Calculated properties

crystal	system	method	result
aqueous [Fe(C2H7NO)(H2O)5]³⁺	octahedral, sextet, ligand bound by 1 alcohol O, protonated at amine N; ligand, in any protonation state: ethanolamine	B3LYP-D4/C-PCM with no outer waters	bond length from Fe to the ligand's alcohol O 1.795 Å; shortest bond length from Fe to water 2.087 Å; longest bond length from Fe to water 2.162 Å
uncharged aqueous species [Fe(C4H3O6)(H2O)3]	octahedral, sextet, ligand bound by 1 alcohol O and 2 carboxyl O, protonated at alcohol O; ligand, in any protonation state: L-tartrate	B3LYP-D4/C-PCM with no outer waters	bond length from Fe to the ligand's alcohol O 1.880 Å; shortest bond length from Fe to the ligand's carboxyl O 2.019 Å; longest bond length from Fe to the ligand's carboxyl O 2.028 Å; shortest bond length from Fe to water 2.116 Å; longest bond length from Fe to water 2.138 Å
Fe(C6H6O7)(H2O)4⁺ (aq)	octahedral, sextet, ligand bound by 1 alcohol O and 1 carboxyl O, protonated at carboxyl O ×2; ligand, in any protonation state: citrate	B3LYP-D4/C-PCM with no outer waters	bond length from Fe to the ligand's alcohol O 1.857 Å; bond length from Fe to the ligand's carboxyl O 2.009 Å; shortest bond length from Fe to water 2.095 Å; longest bond length from Fe to water 2.128 Å